Formula	Case	Functional	Remark	Result
free-standing (111) slab of monoclinic (P21/c) ZrO2 with 3 cation layers	equilibrium in-plane lattice, per-area values based on the as-cut area, adsorbate-free	LDA on r2SCAN+rVV10 geometries	not checked against measurements	surface formation energy (mean of both faces) 1.4 J/m^2; relative energy ΔE referenced to monoclinic P21/c bulk 694.0 meV per cation; magnitude of the vacuum-level step across the film 0.00 eV
cubic-derived (Fm-3m) HfO2 (111) film with 8 layers of metal ions and vacuum on both sides	clean surface, symmetry-constrained	one-shot HSE06 on r2SCAN+rVV10 orbitals and geometries	not checked against measurements; keeps its phase only while its symmetry is held	surface formation energy (mean of both faces) 1.0 J/m^2; relative energy ΔE referenced to monoclinic P21/c bulk 405.7 meV per cation